Simulation summary

Compound & Case & Functional & Remark & Result \\
\hline
chlorinated monoclinic HfO$_{2}$($\bar{1}$11) slab with a terminal Cl density of 2.3 nm⁻² and a bridging Cl density of 6.9 nm⁻² & reaction Cl* + Hf(NEtMe)4 → NEtMe* + HfCl(NEtMe)3 (Hf(NEtMe)4 = tetrakis(ethylmethylamido)hafnium), 1.31 nm² slab cell, gas phase at 10 Pa & transition-state theory on optB88-vdW//r²SCAN+rVV10 & not checked against measurements; includes the strain of a crowded layer & Arrhenius activation energy of desorption of the gaseous product (250 °C) 0.92 eV; log10 of the rate constant of desorption of the gaseous product in s⁻¹ (250 °C) 8.6 \\
TiN(100) (clean surface) & reaction [C4H11Si]* + Ru(tmm)(CO)3 → [C4H11Si]Ru(tmm)(CO)2* + CO (Ru(tmm)(CO)3 = tricarbonyl(trimethylenemethane)ruthenium) at a full inhibitor layer of butylsilane (bound by SiH3(nBu) → SiC4H11* + ½ H2; 5.6 per nm²), 1.78 nm² slab cell, gas phase at 10 Pa & transition-state theory on rev-vdW-DF2//r²SCAN+rVV10 & not checked against measurements; from a constrained structure, not a true saddle; its electronic state is in doubt; other bonds change too; with estimated vibrations & log10 of the rate constant of the reaction from the adsorbed state in s⁻¹ (250 °C) -55.0 \\